DFT results

Within r²SCAN, Sc<sub>3</sub>CP [Cmcm] is found to have a magnetic moment per atom of 0.00 μB/atom.

Within r²SCAN, La2Rh3Si5 [Ibam] is found to have a magnetic moment per atom of 0.00 μB/atom.

Within r²SCAN, BiGaO4 [Cmmm] is found to have a magnetic moment per atom of 0.00 μB/atom.

Within HSE, NaScP<sub>2</sub>S<sub>6</sub> [P-31c] is found to have a magnetic moment per atom of 0.00 μB/atom.

Ca<sub>16</sub>MnSn<sub>15</sub>O<sub>48</sub> [P-1] was studied in r2SCANh (remark: the magnetic order is undecided), where its magnetic moment per atom equals 0.04 μB/atom.

Within r2SCAN+rVV10, WC-type ZrSe is found to have a magnetic moment per atom of 0.00 μB/atom.

Within HSE06+D3, KNbSBr<sub>4</sub> [C2] is found to have a magnetic moment per atom of 0.00 μB/atom.

Ge<sub>4</sub>Se<sub>9</sub> [Pca2<sub>1</sub>] was studied in HSE06+D3, where its magnetic moment per atom equals 0.00 μB/atom.